Computed values

compound & space group & case & functional & remark & result \\
\hline
NbP & I4$_1$md & free-standing (112) nanofilm (thickness 1.09 nm), non-symmetric slab, 10 layers of atoms, niobium-terminated upper face decorated with ordered chlorine adatoms at an areal density of 3.4 nm⁻² & r2SCAN & magnetic here, unlike the bulk, perhaps spuriously & height of Cl above the film's highest atom 1.91 Å; shortest distance from adsorbed Cl to Nb 2.56 Å \\
Al$_2$Cu & I4/mcm & free-standing (101) nanofilm (thickness 0.75 nm), 12 atomic planes, both surfaces ending in Al 0.34 Å above the adjacent Cu plane as cut, ordered Cl overlayer adsorbed on the upper surface at a coverage of 4.3 atoms nm⁻² & r2SCAN & - & height of Cl above the film's highest atom 1.81 Å; shortest distance from adsorbed Cl to Al 2.19 Å; shortest distance from adsorbed Cl to Cu 2.48 Å \\
Ru & P6$_3$/mmc & free-standing (11-20) nanofilm (thickness 0.68 nm), 5 layers of atoms, upper face decorated with ordered chlorine adatoms at an areal density of 5 nm⁻² & r2SCAN & magnetic here, unlike the bulk, perhaps spuriously & height of Cl above the film's highest atom 1.96 Å; shortest distance from adsorbed Cl to Ru 2.40 Å \\